When Pb substituting for In (site 1 of 3) in In₃GaAl₃P₇ [Imm2] (1 in 6) is calculated with AM05, the theoretical widest gap near the Fermi level is 0.573 eV and the theoretical gap between filled and empty levels is 0.000 eV.